formula; space group; system; functional; remark; result
Cs2AgSbCl6 double perovskite; Fm-3m; (111) surface, ending in half a plane of Ag over CsCl3; r²SCAN+rVV10; -; surface energy 0.27 J/m2
TaTi7N8(100) slab; Fm-3m; outermost layer Ti3TaN4, subsurface Ti4N4; DFT (r2SCAN); -; work function 2.75 eV
Zn3Te2Se; Cc; interstitial Se; r²SCAN+rVV10 with HSE06 band edges; -; "zero phonon line (electron capture at charge +1) 1.97 eV; relaxation energy (electron capture at charge +1) 0.80 eV; emission peak if radiative (electron capture at charge +1) 1.17 eV; emission width at 300 K (electron capture at charge +1) 0.48 eV"
InRb6P3S14; C2/c; N(S), site 8f at 0.13 0.39 0.24; DD-RSH-CAM; -; "transition level above valence band (+1/0) 0.97 eV; transition level below conduction band (+1/0) 3.24 eV; transition level above valence band (0/-1) 2.31 eV; transition level below conduction band (0/-1) 1.90 eV"
In3Te4; R-3m; dilute Al solute; r²SCAN+rVV10; it replaces In; "heat of solution at saturation 0.26 eV; change of volume -8.5 Å³ per solute atom"
TaSbO4; Pnna; (110) surface, ending in O over O, O, Ta and O, from the bulk band edges; hybrid DFT (HSE06); -; ionization energy 7.52 eV
Ca3GeN3(0001) slab; R-3; outermost layer 3 Ca, subsurface GeN3; DFT (r2SCAN); -; work function 2.11 eV
ordered Hf0.5Zr0.5O2; Pc; Sc(Hf)–Al(Zr) pair, an ordered alloy; DFT (r2SCAN); "Al_Zr–Sc_Hf(+2) can rearrange into a lower defect; the host may rearrange around Al_Zr–Sc_Hf(+2); Al_Zr–Sc_Hf can rearrange into a lower defect"; metastable transition level above valence band (+2/+1) 0.02 eV
T-NbYO4; -; Nb(Y); r²SCAN with HSE06 band edges; further charges may be stable; "unpaired electrons (charge +2) 0.00; unpaired electrons (charge +1) 1; unpaired electrons (charge 0) 2; unpaired electrons (charge -1) 3"
Bi2CaO4; C2/c; H(i); r²SCAN with HSE06 band edges; -; "transition level above valence band (+1/-1) 2.97 eV; transition level below conduction band (+1/-1) 0.70 eV"
CaF2; Fm-3m; La on Ca's site; PBE0; the host may rearrange around La_Ca(-1); transition level above valence band (0/-1) 9.18 eV
orthorhombic Ca2Ge(101) slab; -; outermost layer CaGe, subsurface Ca, from the bulk band edges; hybrid DFT (HSE06); -; electron affinity 2.46 eV